With r2SCAN ΔSCF on r2SCAN+rVV10 geometries, we obtain for a B atom (in B2H5; bonded to 3 H and B, and to Ti of the surface) of the adsorbed product of the step B2H6 → H* + B2H5* (B2H6 dissociates at its B-H bond) on clean (100) surface of TiN (coverage 0.86 per nm²) (remark: its lab check passed, but had no case like this; the product may have lower forms) a B 1s core-level binding energy relative to EF (calibrated against one experimental peak) of 189.44 eV. Calculations on a B atom (bonded to 3 F, and to N of the surface) of intact adsorbed BF3 on clean (10-10) surface of GaN (coverage 1.01 per nm²) with HSE06 ΔSCF on r2SCAN+rVV10 geometries (remark: its lab check passed, but had no case like this; partly dissociated, with a bond stretched by over 18%) yield a BE(B 1s) relative to E_vac of the surface prior to adsorption (single-line experimental calibration) of 198.16 eV. Calculations on a B atom (bonded to 3 F, and to F of the surface) of intact adsorbed BF3 on surface-fluorinated (-111)-oriented monoclinic HfO2 (fluorine areal density 18.3 nm⁻²) (coverage 0.76 per nm²) with HSE06 ΔSCF on r2SCAN+rVV10 geometries (remark: its lab check passed, but had no case like this; the surface is metastable, as it has a lower form; a bond of the surface opens) yield a BE(B 1s) relative to E_vac of the surface prior to adsorption (single-line experimental calibration) of 201.54 eV.